Q: What does r2SCAN give for V10Ge7 in P-31m?
A: The lattice constant a is 7.359 Å and the lattice constant c is 5.013 Å.

Task: estimate the r²SCAN+D3(BJ)-ATM result for Sr₂ZnGeN (010) in P2₁/m (9.4 Å thin film).
Answer: density of states within about 0.2 eV of the Fermi level 0.695 states/eV per atom

Q: What does r2SCAN give for CoCu₈ in I4/mmm?
A: The density of states within about 0.4 eV of the Fermi level is 0.336 states/eV per atom, the spin polarisation near the Fermi level is -16.68 % and the largest spin moment on one atom is 1.799 μB.

Q: What does MS0 give for V_Nb⁰ in Ti₅NbAl₂C₄ in P3m1 (periodic cell with 48 atoms)?
A: The density of states within about 0.4 eV of the Fermi level is 0.322 states/eV per atom.

Q: What does HSE06 give for a neutral O interstitial in In8P5Sb3 in Pm (32-atom cell, from the pure elements) (remark: doubtful: it includes the strain energy of another functional's geometry)?
A: The formation energy is -1.7 eV.

Q: What does HSE06 give for V_Zn⁰ (next to 2 Ag and 10 Zn) in AgZn₅ in P-62m (supercell of 36 atoms, under zinc-rich conditions) (remark: doubtful: it includes the strain energy of another functional's geometry)?
A: The formation energy is 0.3 eV.

Task: estimate the r2SCAN result for Zr substituting for Pt in orthorhombic PtSi in Pnma (12.5% Zr).
Answer: lattice constant a 5.653 Å, lattice constant b 3.579 Å, lattice constant c 6.161 Å, mean distance from the doped site to its 10 nearest neighbours 2.763 Å and change in volume per atom 3.342 %

Q: What does evGW0@r²SCAN give for ZnInPSe in R3m?
A: The theoretical band gap is 1.9 eV.

Q: What does HSEsol give for the (11-20) surface of MgHg3Te4 in R3m (9.2 Å film)?
A: The electron affinity is 4.0 eV.

Task: estimate the PBEsol result for ZnScAlSnN₄ in Pm.
Answer: bulk modulus 156 GPa

Q: What does PBEsol give for ScHfTi₂Sb₂ (100) in I4mm (9.9 Å thin film)?
A: The work function is 3.8 eV.

Q: What does LDA give for ordered Hf₁.₅Zr₀.₅N in P-3m1?
A: The density of states within about 0.4 eV of the Fermi level is 0.691 states/eV per atom.